Task: estimate the RPBE//r²SCAN+rVV10 result for the reaction Ru(chd)(CO)3 → Ru(chd)(CO)2* + CO* (Ru(chd)(CO)3 = tricarbonyl(1,3-cyclohexadiene)ruthenium) on bare TiN(100) surface (1.16 nm² supercell) (remark: r2SCAN+rVV10 missed its lab check on barriers).
Answer: E_a from the adsorbed state 0.91 eV and E_TS relative to the separated reactants 1.59 eV